Computed values

Ga₄In₂Te₅Se (Cm, no. 8), atomically thin sheet, layer number N = 1
functional: rVV10
orientationally averaged effective hole mass (harmonic average): 0.339 m₀

Pt₆Zn₃MgSi₂ (R3m, no. 160)
functional: r²SCAN
max. Γ phonon freq. (computed cell): 502.9 cm^-1

Al₂MgS₄ (I-42m, no. 121)
functional: SCAN
remark: doubtful: it includes the strain energy of another functional's geometry
ΔEf: -1.42 eV per atom

YSi₃ (I4/mmm, no. 139), substitutional ruthenium on the yttrium site (17-fold site), on 1 of 8 sublattice sites
functional: r²SCAN
remark: doubtful
substitutional energy: 2.41 eV

PdV₈ (I4/mmm, no. 139)
functional: BEEF-vdW
calculated band gap: 0.00 eV

Cs2Zn3S4 (Ibam), Al substituting for Zn (site 2 of 2), 1 in 12
functional: r²SCAN
lattice constant a: 5.842 angstrom
lattice constant b: 11.38 angstrom
c lattice constant: 13.97 angstrom
mean distance between the dopant and its 4 nearest neighbours: 2.278 angstrom
ΔV_atom/V_atom: 0.283 %

(11-20)-oriented CuSr₂Si surface (R3m, no. 160), t_film = 4.2 Å
functional: HSE06
D(E) averaged from about 0.2 eV below to about 0.2 eV above EF: 0.500 states/eV per atom

CoRuMoTi₃ (P4mm, no. 99), substitutional vanadium on the molybdenum site, on 1 of 4 sublattice sites
functional: r²SCAN
D(E) averaged from about 0.4 eV below to about 0.4 eV above EF: 0.794 states/eV per atom

Hg₃Cd₃S₂Te₄ (Pm, no. 6), substitutional phosphorus on the tellurium site (site 3 of 4), on 1 of 8 sublattice sites
functional: r²SCAN
lattice constant a: 7.676 angstrom
lattice constant b: 4.432 angstrom
c lattice constant: 10.96 angstrom
mean distance between the dopant and its 4 nearest neighbours: 2.497 angstrom
ΔV_atom/V_atom: -3.167 %

Nb₄Ba₃KO₁₂ (P4/mmm, no. 123), neutral barium vacancy (site 3 of 3), simulation box of 40 atoms
functional: HSE06
D(E) averaged from about 0.4 eV below to about 0.4 eV above EF: 0.168 states/eV per atom

Pt2Te3 (R-3c), neutral Te vacancy, 30-atom cell
functional: HSE06
D(E) averaged from about 0.4 eV below to about 0.4 eV above EF: 0.396 states/eV per atom

4H(b)-TaSe₂, substitutional bromine on the selenium site (site 2 of 2), on 1 of 32 sublattice sites
functional: rVV10
remark: doubtful: the cell isn't fully relaxed
D(E) averaged from about 0.4 eV below to about 0.4 eV above EF: 0.531 states/eV per atom